Computed values

Crystal  Space group  Theory  Result
Sr₂CuZn  R3m, rhombohedral  r2SCAN+rVV10  minimum Cu–Zn interatomic distance 2.51 Å; minimum Sr–Cu interatomic distance 3.24 Å; minimum Sr–Zn interatomic distance 3.25 Å
quadruple perovskite CaCu₃Ti₄O₁₂  -  r2SCAN  minimum Cu–O interatomic distance 1.96 Å; minimum Ti–O interatomic distance 1.96 Å; minimum Ca–O interatomic distance 2.60 Å
TiTaC₂  P4/mmm, tetragonal  r2SCAN  minimum Ta–C interatomic distance 2.20 Å; minimum Ti–C interatomic distance 2.20 Å
CoNiAs₆  C2/m, monoclinic  r2SCAN  minimum Co–As interatomic distance 2.33 Å; minimum Ni–As interatomic distance 2.36 Å
LaH₂I  R3̄m, rhombohedral  r2SCAN+rVV10  minimum La–H interatomic distance 2.38 Å; minimum H–I interatomic distance 3.24 Å
monoclinic MnSb2S4  C2/m  r2SCAN+rVV10  minimum Sb–S interatomic distance 2.48 Å; minimum Mn–S interatomic distance 2.49 Å
Ac₃NbO₆Cl₃  P2₁/m, monoclinic  r2SCAN  minimum Nb–O interatomic distance 1.97 Å; minimum Ac–O interatomic distance 2.51 Å; minimum Ac–Cl interatomic distance 3.01 Å
IrCuB  Fdd2, orthorhombic  r2SCAN  minimum Ir–B interatomic distance 2.05 Å; minimum Cu–B interatomic distance 2.21 Å
Co₂Ta₉S₆  P6̄2m, hexagonal  r2SCAN  minimum Ta–S interatomic distance 2.41 Å; minimum Co–Ta interatomic distance 2.48 Å
Eu₂Cu(SO₄)₂(TeO₃)₂  P1̄, triclinic  r2SCAN  minimum S–O interatomic distance 1.46 Å; minimum Te–O interatomic distance 1.88 Å; minimum Cu–O interatomic distance 1.91 Å; minimum Eu–O interatomic distance 2.39 Å
LaInO  P4/nmm  r2SCAN  minimum La–O interatomic distance 2.37 Å; distance between nearest indium atoms 3.17 Å
HfFe₂Si₂  Pbcm, orthorhombic  r2SCAN  minimum Fe–Si interatomic distance 2.28 Å; minimum Hf–Si interatomic distance 2.71 Å